Compound	Case	Functional	Remark	Result
H-covered Si(111)	reaction SiCl2(g) + H* → SiHCl2* (insertion in a surface bond) at a surface Si atom, periodic surface cell, 1.15 nm²	transition-state theory on ωB97M-V//r2SCAN+rVV10	not checked against measurements	log10 of the rate constant of crossing the barrier in s⁻¹ (from the adsorbed state, 800 °C) 9.2
α-cristobalite SiO2(101) with 4.9 Q3 silanols (single Si-OH) per nm²	reaction O-AlMe(OiPr)* + H2O → O-Al(OH)(OiPr)* + CH4 (co-reactant's ligand exchange; following O-H* + AlMe2(OiPr) → O-AlMe(OiPr)* + CH4; the grafted Al is bonded to one O and one OH of the surface), periodic surface cell, 1.63 nm²	transition-state theory on rev-vdW-DF2//r2SCAN+rVV10	r2SCAN+rVV10 missed its lab check on barriers; a lower path may exist	log10 of the rate constant of crossing the barrier in s⁻¹ (from the adsorbed state, 300 °C) 3.1; log10 of the rate constant of crossing the barrier in s⁻¹ (from the adsorbed state, 400 °C) 4.6
clean Si(001) 2×1	reaction SiHCl3(g) → SiCl3* + H* (dissociative adsorption; SiCl3 goes to the Ge atom and H to the Si atom) at the two atoms of one dimer (bare Si and bare Ge), periodic surface cell, 2.36 nm²	transition-state theory on rev-vdW-DF2//r2SCAN+rVV10	r2SCAN+rVV10 missed its lab check on barriers	log10 of the rate constant of crossing the barrier in s⁻¹ (from the adsorbed state, 800 °C) 9.8; log10 of the rate constant of crossing the barrier in s⁻¹ (from the adsorbed state, 1000 °C) 10.1